Calculated properties

a-InZnO (In:Zn = 5:1), In atom (with a share of the trapped electrons; neighbours O at 2.09, 2.12, 2.18 and 2.25 Å; nearest metal In at 2.94 Å; 1.93 Å from the defect) at an O vacancy with one H 2.8 Å away (charge -1; as H on metal; the missing O was bonded to 3 In; the metals nearest to the vacant site are In at 1.5 Å, In at 1.9 Å, In at 2.3 Å, In at 2.8 Å and In at 3.4 Å) by LAK on r2SCAN geometries (remark: such values missed their lab check, which had only other elements; a learned potential made the glass; metals trap two of the electrons, and in HSE06 such forms are almost never as stable as charge +1; the sign means little, as η is near 1) -> C_Q (e²qQ/h) of ¹¹⁵In -193 MHz, quadrupolar asymmetry parameter η$_{Q}$ 0.86
amorphous In-Ga-Zn-O (In:Ga:Zn = 3:1:1), In atom (bonded to 5 O; 2.97 Å from the defect) at an O vacancy with one H 3.9 Å away (charge +1; as H on metal; the missing O was bonded to 1 In and 3 Zn; the metals nearest to the vacant site are Zn at 2.0 Å, Zn at 2.1 Å, Zn at 2.4 Å, In at 2.5 Å and In at 3.0 Å) by HSE06 on r2SCAN geometries (remark: such values missed their lab check, which had only other elements; a learned potential made the glass) -> C_Q (e²qQ/h) of ¹¹⁵In -181 MHz
amorphous In-Ga-Zn-O (In:Ga:Zn = 1:2:1), In atom (bonded to 5 O; 3.81 Å from the defect) at an O vacancy holding one H (charge +1; as H on metal; the missing O was bonded to 2 Ga and 1 Zn; nearest metals Ga at 1.7 Å, Zn at 2.2 Å, Ga at 2.9 Å, Ga at 3.0 Å and Zn at 3.3 Å) by DFT-r2SCAN (remark: such values missed their lab check, which had only other elements; a learned potential made the glass; includes a lasting rearrangement of the glass) -> C_Q (e²qQ/h) of ¹¹⁵In 89 MHz, quadrupolar asymmetry parameter η$_{Q}$ 0.67
a-InGaO (In:Ga = 3:1), In atom (bonded to 6 O at 2.01 to 2.38 Å), defect-free, quenched sample 5 by HSE06 on r2SCAN geometries (remark: such values missed their lab check, which had only other elements; a learned potential made the glass) -> C_Q (e²qQ/h) of ¹¹⁵In -340 MHz
amorphous In-Ga-Zn-O (In:Ga:Zn = 4:1:1), In atom (bonded to 4 O; to 5 O without the defect; 2.48 Å from the defect) at an O vacancy holding two H (charge +2; as one H on metal and a hydroxyl; the missing O was bonded to 4 In; nearest metals In at 2.1 Å, In at 2.3 Å, In at 2.5 Å, In at 2.6 Å and Ga at 3.3 Å) by LAK on r2SCAN geometries (remark: such values missed their lab check, which had only other elements; a learned potential made the glass) -> C_Q (e²qQ/h) of ¹¹⁵In -271 MHz
a-InGaO (In:Ga = 1:5), In atom (bonded to 5 O; 3.72 Å from the defect) at an O vacancy holding one H (charge +1; as H on metal; the missing O was bonded to 3 Ga; nearest metals Ga at 2.0 Å, Ga at 2.1 Å, Ga at 2.2 Å, In at 3.5 Å and In at 3.7 Å) by LAK on r2SCAN geometries (remark: such values missed their lab check, which had only other elements; a learned potential made the glass) -> C_Q (e²qQ/h) of ¹¹⁵In -290 MHz
amorphous In-Ga-Zn-O (In:Ga:Zn = 10:1:1), In atom (bonded to 5 O; to 6 O without the defect; 2.39 Å from the defect) at an O vacancy (charge +2; the missing O was bonded to 4 In; nearest metals In at 2.1 Å, In at 2.4 Å, In at 2.4 Å, In at 2.7 Å and In at 3.6 Å) by DFT-r2SCAN (remark: such values missed their lab check, which had only other elements; a learned potential made the glass) -> C_Q (e²qQ/h) of ¹¹⁵In -190 MHz, quadrupolar asymmetry parameter η$_{Q}$ 0.81
amorphous In-Ga-Zn-O (In:Ga:Zn = 3:2:1), In atom (bonded to 5 O; 3.00 Å from the defect) at interstitial H (charge -1; as H on metal; nearest metals Ga at 1.6 Å, Ga at 2.9 Å, In at 3.0 Å, Zn at 3.5 Å and Ga at 3.5 Å) by LAK on r2SCAN geometries (remark: such values missed their lab check, which had only other elements; a learned potential made the glass; usually not the lowest form at this charge; the sign means little, as η is near 1) -> C_Q (e²qQ/h) of ¹¹⁵In -208 MHz
a-InZnO (In:Zn = 1:1), In atom (bonded to 5 O; 3.60 Å from the defect) at interstitial H (charge -1; as H on metal; nearest metals Zn at 1.6 Å, In at 2.0 Å, In at 2.7 Å, Zn at 2.7 Å and Zn at 2.8 Å) by HSE06 on r2SCAN geometries (remark: such values missed their lab check, which had only other elements; a learned potential made the glass; usually not the lowest form at this charge; includes a lasting rearrangement of the glass) -> C_Q (e²qQ/h) of ¹¹⁵In -224 MHz
a-InGaO (In:Ga = 1:1), In atom (bonded to 5 O; 3.27 Å from the defect) at interstitial H (charge -1; as H on metal; nearest metals Ga at 1.5 Å, Ga at 1.7 Å, Ga at 2.9 Å, In at 3.0 Å and In at 3.3 Å) by DFT-r2SCAN (remark: such values missed their lab check, which had only other elements; a learned potential made the glass; usually not the lowest form at this charge; the sign means little, as η is near 1) -> C_Q (e²qQ/h) of ¹¹⁵In -199 MHz, quadrupolar asymmetry parameter η$_{Q}$ 0.94
amorphous In-Ga-Zn oxide (In:Ga:Zn = 5:1:6), In atom (bonded to 6 O; 3.38 Å from the defect) at an O vacancy holding one H (charge +1; as H on metal; the missing O was bonded to 2 In and 2 Zn; nearest metals In at 1.8 Å, In at 2.1 Å, Zn at 2.4 Å, Zn at 2.7 Å and Zn at 2.9 Å) by LAK on r2SCAN geometries (remark: such values missed their lab check, which had only other elements; a learned potential made the glass; includes a lasting rearrangement of the glass; the sign means little, as η is near 1) -> C_Q (e²qQ/h) of ¹¹⁵In -109 MHz
a-InGaZnO$_{4}$ (low density, 5.53 g/cc), In atom (bonded to 5 O; 3.66 Å from the defect) at an O vacancy with one H 4.3 Å away (charge +1; as H on metal; the missing O was bonded to 3 Ga and 1 Zn; the metals nearest to the vacant site are Ga at 2.1 Å, Zn at 2.2 Å, Ga at 2.4 Å, Ga at 2.5 Å and Ga at 3.1 Å) by DFT-r2SCAN (remark: such values missed their lab check, which had only other elements; a learned potential made the glass; the structure isn't a minimum in HSE06) -> C_Q (e²qQ/h) of ¹¹⁵In 329 MHz, quadrupolar asymmetry parameter η$_{Q}$ 0.53
a-InZnO (In:Zn = 2:1), In atom (bonded to 5 O at 2.07 to 2.26 Å), defect-free, quenched sample 4 by DFT-r2SCAN (remark: such values missed their lab check, which had only other elements; a learned potential made the glass; the sign means little, as η is near 1) -> C_Q (e²qQ/h) of ¹¹⁵In 234 MHz, quadrupolar asymmetry parameter η$_{Q}$ 0.94
amorphous In-Ga-Zn-O (In:Ga:Zn = 2:3:1), In atom (with a share of the trapped electrons; neighbours O at 2.17, 2.18, 2.19 and 2.20 Å; nearest metal Ga at 2.63 Å; 1.56 Å from the defect) at an O vacancy (charge 0; the missing O was bonded to 1 In, 2 Ga and 1 Zn; nearest metals In at 1.6 Å, Ga at 1.7 Å, Ga at 2.3 Å, Zn at 2.8 Å and Ga at 3.4 Å) by HSE06 on r2SCAN geometries (remark: such values missed their lab check, which had only other elements; a learned potential made the glass; the sign means little, as η is near 1) -> C_Q (e²qQ/h) of ¹¹⁵In -219 MHz, quadrupolar asymmetry parameter η$_{Q}$ 0.98
amorphous In-Ga-Zn-O (In:Ga:Zn = 1:4:1), In atom (bonded to 6 O at 2.12 to 2.31 Å), defect-free, quenched sample 6 by DFT-r2SCAN (remark: such values missed their lab check, which had only other elements; a learned potential made the glass) -> C_Q (e²qQ/h) of ¹¹⁵In -133 MHz, quadrupolar asymmetry parameter η$_{Q}$ 0.84
amorphous In-Ga-Zn-O (In:Ga:Zn = 2:1:3), In atom (neighbours O at 2.15, 2.17, 2.23, 2.24 and 2.26 Å; H at 1.74 Å; nearest metal Zn at 3.00 Å; 1.74 Å from the defect) at an O vacancy holding one H (charge -1; as H on metal; the missing O was bonded to 1 In, 1 Ga and 1 Zn; nearest metals Zn at 1.7 Å, Ga at 1.7 Å, In at 2.3 Å, In at 2.8 Å and Zn at 3.2 Å) by HSE06 on r2SCAN geometries (remark: such values missed their lab check, which had only other elements; a learned potential made the glass; it may ionize in a larger cell; metals trap two of the electrons, and in HSE06 such forms are almost never as stable as charge +1) -> C_Q (e²qQ/h) of ¹¹⁵In -353 MHz, quadrupolar asymmetry parameter η$_{Q}$ 0.31
a-InGaO (In:Ga = 2:1), In atom (bonded to 5 O; to 6 O without the defect; 2.11 Å from the defect) at an O vacancy (charge 0; the missing O was bonded to 2 In and 2 Ga; nearest metals In at 1.7 Å, Ga at 1.7 Å, In at 2.1 Å, Ga at 2.9 Å and Ga at 3.6 Å) by DFT-r2SCAN (remark: such values missed their lab check, which had only other elements; a learned potential made the glass; includes a lasting rearrangement of the glass) -> C_Q (e²qQ/h) of ¹¹⁵In 251 MHz, quadrupolar asymmetry parameter η$_{Q}$ 0.40
glassy In$_{2}$O$_{3}$, In atom (bonded to 6 O at 2.13 to 2.29 Å), defect-free, quenched sample 7 by DFT-r2SCAN (remark: such values missed their lab check, which had only other elements; a learned potential made the glass) -> C_Q (e²qQ/h) of ¹¹⁵In 167 MHz, quadrupolar asymmetry parameter η$_{Q}$ 0.13
a-InGaO (In:Ga = 1:2), In atom (with a share of the trapped electrons; neighbours O at 2.12, 2.21, 2.23, 2.34 and 2.41 Å; nearest metal In at 2.78 Å; 2.61 Å from the defect) at interstitial H (charge -1; as a hydroxyl; nearest metals Ga at 2.4 Å, Ga at 2.6 Å, In at 2.6 Å, Ga at 2.7 Å and In at 3.0 Å) by HSE06 on r2SCAN geometries (remark: such values missed their lab check, which had only other elements; a learned potential made the glass; metals trap two of the electrons, and in HSE06 such forms are almost never as stable as charge +1) -> C_Q (e²qQ/h) of ¹¹⁵In 297 MHz, quadrupolar asymmetry parameter η$_{Q}$ 0.78
amorphous In-Ga-Zn-O (In:Ga:Zn = 3:1:2), In atom (with a share of the trapped electrons; neighbours O at 2.15, 2.17 and 2.41 Å; nearest metal Zn at 2.99 Å; 1.99 Å from the defect) at an O vacancy holding one H (charge -1; as H on metal; the missing O was bonded to 1 In and 3 Zn; nearest metals Zn at 1.7 Å, Zn at 1.9 Å, In at 2.0 Å, Zn at 2.1 Å and Zn at 3.3 Å) by HSE06 on r2SCAN geometries (remark: such values missed their lab check, which had only other elements; a learned potential made the glass; it may ionize in a larger cell; metals trap two of the electrons, and in HSE06 such forms are almost never as stable as charge +1; the sign means little, as η is near 1) -> C_Q (e²qQ/h) of ¹¹⁵In 289 MHz, quadrupolar asymmetry parameter η$_{Q}$ 0.96
amorphous In-Ga-Zn-O (In:Ga:Zn = 1:1:4), In atom (bonded to 5 O; 3.93 Å from the defect) at an O vacancy with one H 4.2 Å away (charge -1; as H on metal; the missing O was bonded to 1 In and 3 Zn; the metals nearest to the vacant site are Ga at 1.5 Å, In at 1.8 Å, Zn at 2.5 Å, Zn at 2.6 Å and Zn at 3.3 Å) by DFT-r2SCAN (remark: such values missed their lab check, which had only other elements; a learned potential made the glass; metals trap two of the electrons, and in HSE06 such forms are almost never as stable as charge +1) -> C_Q (e²qQ/h) of ¹¹⁵In -178 MHz, quadrupolar asymmetry parameter η$_{Q}$ 0.04
a-InZnO (In:Zn = 1:2), In atom (bonded to 6 O; 2.56 Å from the defect) at interstitial H (charge -1; as a hydroxyl; nearest metals Zn at 2.3 Å, Zn at 2.5 Å, In at 2.6 Å, In at 2.6 Å and In at 2.8 Å) by DFT-r2SCAN (remark: such values missed their lab check, which had only other elements; a learned potential made the glass; it may ionize in a larger cell; metals trap two of the electrons, and in HSE06 such forms are almost never as stable as charge +1; includes a lasting rearrangement of the glass) -> C_Q (e²qQ/h) of ¹¹⁵In 65 MHz, quadrupolar asymmetry parameter η$_{Q}$ 0.89
amorphous In-Ga-Zn oxide (In:Ga:Zn = 1:3:2), In atom (bonded to 4 O and 1 H; to 6 O without the defect; 1.91 Å from the defect) at interstitial H (charge -1; as H on metal; nearest metals Ga at 1.8 Å, In at 1.9 Å, Ga at 3.1 Å, Ga at 3.3 Å and Ga at 3.3 Å) by DFT-r2SCAN (remark: such values missed their lab check, which had only other elements; a learned potential made the glass; usually not the lowest form at this charge; includes a lasting rearrangement of the glass) -> C_Q (e²qQ/h) of ¹¹⁵In -273 MHz, quadrupolar asymmetry parameter η$_{Q}$ 0.15
amorphous In-Ga-Zn-O (In:Ga:Zn = 2:1:2), In atom (bonded to 6 O; 3.72 Å from the defect) at interstitial H (charge -1; as a hydroxyl; nearest metals In at 2.7 Å, Zn at 2.7 Å, Zn at 2.7 Å, Ga at 2.9 Å and Zn at 3.0 Å) by LAK on r2SCAN geometries (remark: such values missed their lab check, which had only other elements; a learned potential made the glass; metals trap two of the electrons, and in HSE06 such forms are almost never as stable as charge +1; includes a lasting rearrangement of the glass; the sign means little, as η is near 1) -> C_Q (e²qQ/h) of ¹¹⁵In -274 MHz